wurtzite GaN carrying Zn on the cation sublattice at 2.08% site occupancy and O on the anion sublattice at 2.08% site occupancy, zero external stress, random alloy modelled by one Ga47ZnN47O SQS; HSE06 on r²SCAN+rVV10 geometries (remark: this method missed its lab check); calculated VBM–CBM gap (counting any defect levels): 3.18 eV